Simulation summary

1. CuNbO₃ (C2/m), under biaxial strain of +2% in the (001) plane, other dimensions fixed: DFT (r2SCAN) lowest optical phonon at the zone centre (negative if imaginary) 38.17 cm⁻¹